With PET-OMAD-S (machine-learned potential), we obtain for Ge1 W1 Zr1 (space group P-62m) an incompressibility of 181 GPa.
With DFT-PBEsol, we obtain for ordered Sc0.6Al0.4N (space group Immm) an incompressibility of 227 GPa.
With PET-OMAD-S (machine-learned potential), we obtain for Mo1 Si6 Ta1 Zr1 (space group P2) an incompressibility of 164 GPa.
Calculations on Al3 As2 Ga4 N5 (space group Cm) with PET-MAD-S 1.6 (machine-learned potential) yield an incompressibility of 136 GPa.
Calculations on N1 Ni1 Si1 Sr1 (space group P4/nmm) with DFT-PBEsol yield an incompressibility of 112 GPa.
Calculations on hcp Sr (space group P63/mmc) with DFT-r2SCAN yield an incompressibility of 12 GPa. Measurements on Sr (Fm-3m) find a bulk modulus of 11.8 GPa.
With DFT-PBEsol, we obtain for Sr4GeTeI2 (space group P2/m) an incompressibility of 23 GPa.
With SevenNet-0 (machine-learned potential), we obtain for Co3 Cr1 Ta2 (space group R-3m) an incompressibility of 209 GPa.
Calculations on BiSbIn2O6 (space group Pmn21) with DFT-PBEsol yield an incompressibility of 131 GPa.
Calculations on Pt2 Rh1 Sc1 (space group P4/mmm) with PET-MAD-S 1.6 (machine-learned potential) yield an incompressibility of 183 GPa.
With PET-OMat-S (machine-learned potential), we obtain for ordered Mg0.75Cd0.125Zn0.125 (space group I4/mmm) an incompressibility of 36 GPa.
With PET-MAD-S 1.6 (machine-learned potential), we obtain for F1 H2 Mg1 Rb1 (space group P4/mmm) an incompressibility of 45 GPa.
Calculations on Br1 C3 N1 (space group P2_1/m) with rVV10 yield an incompressibility of 16 GPa.
With DFT-HSE06, we obtain for Cu3InSb (space group P-6m2) an incompressibility of 77 GPa.
Calculations on AuAg2In (space group P4/mmm) with DFT-r2SCAN yield an incompressibility of 103 GPa.
Calculations on Ag2 V1 (space group P6/mmm) with SevenNet-0 (machine-learned potential) (remark: not the ground state) yield an incompressibility of 123 GPa.
Calculations on F3 Na3 O3 Te1 (space group R3) with DFT-PBEsol yield an incompressibility of 44 GPa.
With SevenNet-0 (machine-learned potential), we obtain for As1 La3 S2 (space group Immm) an incompressibility of 76 GPa.
Calculations on La1 S3 Sc2 (space group P-3m1) with DFT-PBEsol yield an incompressibility of 100 GPa.
With SevenNet-l3i5 (machine-learned potential), we obtain for Cr1 Ti4 (space group I4/m) an incompressibility of 108 GPa.
Calculations on Cs2RbKCl4 (space group P2/m) with DFT-PBEsol yield an incompressibility of 16 GPa.
With PET-OMAD-S (machine-learned potential), we obtain for Rh9 Sb2 Ti1 (space group P-3m1) an incompressibility of 209 GPa.
With PET-MAD-S 1.6 (machine-learned potential), we obtain for As1 Bi4 Ga2 In3 (space group R3m) an incompressibility of 40 GPa.
With PET-MAD-S 1.6 (machine-learned potential), we obtain for Ga2Se2S (space group Cm) an incompressibility of 23 GPa.
With DFT-PBEsol, we obtain for ordered BeZn0.5Cd0.5Te2 (space group Pm) an incompressibility of 52 GPa.
Calculations on Al1 Mg1 Zr6 (space group P4/mmm) with EAM (force field) yield an incompressibility of 95 GPa.
With DFT-PBEsol, we obtain for Al1 Co2 Ti2 (space group Immm) an incompressibility of 170 GPa.
Calculations on Ag2 Ca1 Zn2 (space group I4/mmm) with SevenNet-l3i5 (machine-learned potential) yield an incompressibility of 61 GPa.
With DFT-PBEsol, we obtain for rock-salt ScAs (space group Fm-3m) an incompressibility of 93 GPa.
With DFT-PBEsol, we obtain for Al3 As1 P2 (space group P3m1) an incompressibility of 82 GPa.
Calculations on Hf1 Mo1 N2 (space group Pmma) with DFT-PBEsol yield an incompressibility of 318 GPa.
Calculations on C2 N3 Nb4 Ta1 (space group P-6m2) with DFT-PBEsol yield an incompressibility of 319 GPa.